DFT results

| Crystal | Symmetry | System | Theory | WF [eV] |
|---|---|---|---|---|
| (113)-oriented HgLa2Sb4 surface | P-4m2, tetragonal | - | r²SCAN+rVV10 | 4.16 |
| (11-20)-oriented Cu2Pt3Ba surface | P6/mmm, hexagonal | - | DFT-r2SCAN | 3.91 |
| (411)-oriented InCo6Sc12 surface | Im-3, cubic | - | DFT-r2SCAN | 3.17 |
| (130)-oriented TaY4N5 surface | I4, tetragonal | - | DFT-r2SCAN | 1.67 |
| La5GaSn2 | I4/mcm | (111) surface | DFT-r2SCAN | 3.07 |
| (20-21)-oriented MnSr3N3 surface | P63/m, hexagonal | - | DFT-r2SCAN | 2.19 |
| SrCu4Sn2 | I4/mcm | (110) surface | DFT-r2SCAN | 2.57 |
| (112)-oriented Pt5Sc6 surface | Immm, orthorhombic | - | r²SCAN+rVV10 | 3.41 |
| Zr4SiC2 | Cmcm | (023) surface | DFT-r2SCAN | 3.52 |
| (10-12)-oriented Al2CaSi2 surface | P-3m1, trigonal | - | DFT-r2SCAN | 3.19 |
| TaZn3 | Pm-3m | (221) surface | DFT-r2SCAN | 4.33 |
| (112)-oriented CuYAs2 surface | P4/nmm, tetragonal | - | DFT-r2SCAN | 4.26 |
| (110)-oriented AlCo3Mn2 surface | Cmmm, orthorhombic | - | DFT-r2SCAN | 4.32 |
| (011)-oriented PtNiGe2 surface | P21/m, monoclinic | ISPIN = 1 | DFT-r2SCAN | 4.79 |
| (001)-oriented Zr2Sb2H surface | C2/m, monoclinic | - | r²SCAN+rVV10 | 4.09 |
| (20-1)-oriented Bi3TeS6 surface | P21/m, monoclinic | - | DFT (LDA) | 5.35 |